Simulation summary

We ran PBE0-D3(BJ)//ωB97X-D3(BJ) on gas-phase dissociative attachment (e + TiCl2(OH) → OH⁻ + TiCl2) (remark: not checked against measurements) and found that its thermodynamic energy threshold E_thr at 0 K is 3.26 eV. We ran r2SCAN-D4//ωB97X-D3(BJ) on the gas-phase reaction e + VCl3I → VCl3 + I⁺ + 2e (remark: not checked against measurements; includes a large, rough spin-orbit shift) and found that its thermodynamic energy threshold E_thr at 0 K is 12.50 eV. When the gas-phase ion-pair formation e⁻ + InMe3(PH3) → InMe3⁻ + PH3⁺ + e⁻ is calculated with B2GP-PLYP-D3(BJ)//ωB97X-D3(BJ) (remark: not checked against measurements), the thermodynamic energy threshold E_thr at 0 K is 9.84 eV. When gas-phase negative ion formation via e⁻ + GeOI → GeO⁻ + I is calculated with CCSD(T)//ωB97X-D3(BJ) (remark: not checked against measurements), the thermodynamic energy threshold E_thr at 0 K is 0.00 eV. When the gas-phase dissociative ionization e⁻ + n-C4H10 → C2H5⁺ + C2H5 + 2 e⁻ (parent molecule: butane) is calculated with PBE0-D3(BJ)//ωB97X-D3(BJ), the thermodynamic energy threshold E_thr at 0 K is 11.72 eV. When formation of the OH⁺ fragment ion via e⁻ + Sr(OH) → Sr + OH⁺ + 2e⁻ in the gas phase is calculated with CCSD(T)//ωB97X-D3(BJ) (remark: not checked against measurements), the thermodynamic energy threshold E_thr at 0 K is 16.95 eV. When the gas-phase dissociative electron attachment e⁻ + Mo(PMe3) → Mo⁻ + PMe3 is calculated with PBE0-D3(BJ)//ωB97X-D3(BJ) (remark: not checked against measurements; a ground state's spin is unsure), the thermodynamic energy threshold E_thr at 0 K is 0.16 eV. We ran PBE0-D3(BJ)//ωB97X-D3(BJ) on the gas-phase dissociative electron attachment e⁻ + SnF4(SMe2) → SnF3(SMe2)⁻ (as loosely held pieces) + F (remark: not checked against measurements) and found that its thermodynamic energy threshold E_thr at 0 K is 0.96 eV. When the gas-phase dissociative electron attachment e⁻ + IrO2Br → IrO2 + Br⁻ is calculated with ωB97M-V//ωB97X-D3(BJ) (remark: not checked against measurements), the thermodynamic energy threshold E_thr at 0 K is -0.44 eV. We ran PBE0-D3(BJ)//ωB97X-D3(BJ) on the gas-phase dissociative ionization e⁻ + ZnMe(StBu) → ZnMe⁺ + StBu + 2 e⁻ (remark: not checked against measurements) and found that its thermodynamic energy threshold E_thr at 0 K is 10.71 eV. We ran ωB97M-V//ωB97X-D3(BJ) on the gas-phase dissociative electron attachment e⁻ + GaMe2Cl → GaMeCl⁻ + CH3 (remark: not checked against measurements) and found that its thermodynamic energy threshold E_thr at 0 K is 1.29 eV. We ran PBE0-D3(BJ)//ωB97X-D3(BJ) on the electron-induced dipolar dissociation of gaseous NbOF into F⁻ and NbO⁺ (remark: not checked against measurements) and found that its thermodynamic energy threshold E_thr at 0 K is 9.67 eV.